Cu1 N2 P1 (I-42d, tetragonal) | DFT-PBEsol | conduction-band effective mass: 0.42 m0
Al1 Cu2 Ga1 S4 (I-4, tetragonal) | DFT-HSE06 (remark: without LO-TO splitting) | highest optical phonon frequency at Γ: 438 cm-1
In1 Ni2 Sn1 (P4/mmm, tetragonal) | DFT-PBEsol | elastic stiffness coefficient c13: 114.4 GPa | elastic stiffness coefficient c33: 163.3 GPa | elastic stiffness coefficient c44: 39.90 GPa | intraband plasma frequency ωp (isotropic average): 5.921 eV | free-carrier plasma energy in the ab plane: 5.812 eV | ħω_p,c: 6.134 eV
K3CrMo2O6 (C2/m) | DFT-r2SCAN (remark: not the ground state; doubtful: the cell isn't fully relaxed) | theoretical Eg: 0.3 eV
As1 Ga2 In3 P4 (Imm2, orthorhombic) | DFT-r2SCAN (remark: without LO-TO splitting) | highest optical phonon frequency at Γ: 351 cm-1
Ag2 Mg1 Si1 Te4 (I-42m, tetragonal), under biaxial strain of -3% in the (100) plane | DFT-HSE06 | average volume per atom: 31 Å³/atom
Ni2 Sc1 Zr1 (P4/mmm, tetragonal) | DFT-HSE06 | lowest zone-center optical phonon frequency (negative if imaginary): 105.2 cm-1
Ag1 Mg1 Pd1 Pt1 (Pmmm, orthorhombic) | DFT-r2SCAN (remark: without LO-TO splitting) | highest optical phonon frequency at Γ: 249 cm-1
Sc3InYN5 (Imm2) | PBE0 | theoretical Eg: 2.3 eV
Ge4 Pb1 S1 Se4 (R3m, rhombohedral) | DFT (LDA) (remark: doubtful: the gap is so narrow that the bands may be inverted) | conduction-band effective mass: 0.12 m0
Cs2 H5 Li3 (C2/m, monoclinic) | r²SCAN+D4 | relative permittivity εr (electronic contribution, averaged over directions): 3.191 | n_avg (long-wavelength limit, mean over directions): 1.786
Fe1 W5 (P4/mmm, tetragonal) | DFT-r2SCAN | average volume per atom: 15 Å³/atom
Ga3 In1 Sb4 (R3m, rhombohedral) | PET-MAD-S 1.6 (machine-learned potential) (remark: without LO-TO splitting) | highest optical phonon frequency at Γ: 217 cm-1
W5Pt (Cmmm) | DFT-r2SCAN | compression modulus: 312 GPa
In1 Ir1 Y2 (P4/mmm, tetragonal) | DFT-PBEsol (remark: without LO-TO splitting) | highest optical phonon frequency at Γ: 185 cm-1
TiPdSn (F-43m), on the lattice of HfPdSn | TASK | theoretical Eg: 0.6 eV
Al1 B1 P2 (P-4m2, tetragonal), under biaxial strain of -1% in the (001) plane | MS2 | E_strained − E_unstrained: 2.340 meV per atom | average in-plane stress (tensile positive): -2.354 GPa
As2 Ca1 Ni2 Y1 (P-3m1, trigonal) | vdW-DF-C09 | mean density of states in a window of roughly ±0.2 eV centred on EF: 0.473 states/eV per atom
Al6NP4As (P3m1) | GFN1-xTB (tight binding) | lowest zone-center optical phonon frequency (negative if imaginary): 40.36 cm-1
Pb7 Se4 Te3 (R3m, rhombohedral) | DFT-r2SCAN (remark: doubtful) | conduction-band effective mass: 0.20 m0
Li1 Rb1 S2 Zn1 (C2/c, monoclinic), under biaxial strain of +4.5% in the (100) plane | DFT-r2SCAN | unit-cell parameter a: 7.377 Å | length of lattice vector b: 11.68 Å | c lattice constant: 6.612 Å | volumetric mass density: 3.171 g/cm^3 | nearest-neighbor distance averaged over all atoms: 2.626 Å | minimum distance from Zn to its nearest neighbors: 2.393 Å
InLa2Zn3Al4 (P-4m2) | MS-B86bl | theoretical Eg: 0.0 eV
YAu2Si2 (I4/mmm), +6.75% shear strain between [110] and [001] | DFT-PBEsol | mean density of states in a window of roughly ±0.2 eV centred on EF: 0.241 states/eV per atom | E_strained − E_unstrained: 16.81 meV per atom | shear component of the stress tensor: 4.393 GPa
F5 Sr1 Ti1 (C2/c, monoclinic) | r²SCAN+rVV10 | maximum atom-resolved spin moment: 0.756 μ_B
Bi1 In4 S4 Sb3 (P1, triclinic) | PET-OMat-S+D3(BJ) (machine-learned potential) | heat of formation: -0.3 eV per atom
L12 Ni3Pd (Pm-3m, cubic) | rVV10 | compression modulus: 182 GPa
Al1 Cu1 Mg2 Se4 (I-42m, tetragonal), under biaxial strain of +3% in the (100) plane, other dimensions fixed | DFT-PBEsol | E_strained − E_unstrained: 15.58 meV per atom | average in-plane stress (tensile positive): 3.311 GPa
Al4 P3 Sc1 Se3 (Pmm2, orthorhombic) | DFT (LDA) | hole effective mass (harmonic mean over directions): 0.803 m0
Cs2K2H3Br (Pmmm) | DFT-r2SCAN | volumetric mass density: 2.632 g/cm^3 | nearest-neighbor distance averaged over all atoms: 3.096 Å | unit-cell parameter a: 4.540 Å | length of lattice vector b: 6.356 Å | c lattice constant: 9.335 Å | average distance from Cs to its 6 nearest neighbors: 3.236 Å
I6 Rb1 Sb1 Zn1 (P312, trigonal) | DFT-HSE06 | theoretical lowest direct band-gap energy E_dir: 3.062 eV
As1 P1 Te3 (P2/m, monoclinic) | r²SCAN+D3(BJ) | average volume per atom: 27 Å³/atom
NiPt5Fe2 (I4/mmm), -2.4% biaxial strain in the (001) plane | DFT-r2SCAN | average volume per atom: 14 Å³/atom